First-principles data

Ga4 La2 Sn1 Zn3 (No. 21), La-site Lu, site fraction 1/6 by DFT-r2SCAN => unit cell dimension a 6.161 Å, b-axis length 6.178 Å, c-axis lattice parameter 10.69 Å, avg. dopant–NN distance (17 neighbors) 3.383 Å, relative change in mean atomic volume -1.335 %
Rh1 Sb1 Se4 (No. 12), nanosheet, 2L by HSE06+D3 => ionization potential 6.11 eV
Cr1 Fe1 La1 P2 (No. 119), Cr-site W, site fraction 1/5 by DFT-PBEsol => DOS within ~0.4 eV of E_F 0.778 states/eV per atom, spin polarisation of the electronic states near the Fermi level -13.93 %, cell spin magnetic moment 12.17 Bohr magnetons, largest local spin magnetic moment μ_spin 1.452 Bohr magnetons
ZrIn3 (I4/mmm), (100) surface, 10.6 Å film by r²SCAN+SOC => calculated E_g 0.00 eV
Ca1 In2 Pd4 Sn1 (No. 166), neutral Ca-on-In antisite, 32-atom cell, chemical potentials of the pure elements by SevenNet-0 (machine-learned potential) => E_f -0.24 eV
S3 Se2 Sn4 Te3 (No. 156), neutral S-on-Sn antisite (site 1 of 4), 36-atom host supercell by OFR2 => DOS within ~0.4 eV of E_F 0.208 states/eV per atom
Be2Zn3S3Se2 (R3m), neutral S vacancy (next to 1 Be and 3 Zn), 40-atom cell by DFT-HSE06 => calculated largest energy gap near the Fermi level 2.001 eV, calculated gap between the highest occupied and lowest unoccupied levels 2.001 eV
NbWS2Se2 (P3m1), I substituting for Se (site 3 of 4), 1 in 16 by r²SCAN+rVV10 => unit cell dimension a 3.318 Å, c-axis lattice parameter 25.58 Å, avg. dopant–NN distance (3 neighbors) 2.821 Å, relative change in mean atomic volume 1.098 %
HfZr3C2 (P-3m1) by vdW-DF-cx => DOS within ~0.4 eV of E_F 0.806 states/eV per atom
Sc2InF7 (Cmmm) by DFT-PBEsol => onset energy of strong light absorption (abs. coeff. 10/μm) 4.393 eV, reflectance (589 nm) 8.670 %, index of refraction at 589 nm 1.835, imaginary part of the refractive index at 589 nm 0.000, index of refraction at 193 nm 1.644, imaginary part of the refractive index at 193 nm 0.303
Al1 Ga5 N5 P1 (No. 8), neutral P-on-N antisite (site 5 of 5), 36-atom cell, chemical potentials of the pure elements by vdW-DF-cx (remark: doubtful: it includes the strain energy of another functional's geometry) => E_f 2.44 eV
zirconium trisulfide (No. 11), Zr-site Te, site fraction 1/8 by DFT (LDA) (remark: doubtful: it includes the strain energy of another functional's geometry) => substitution energy E_sub 6.42 eV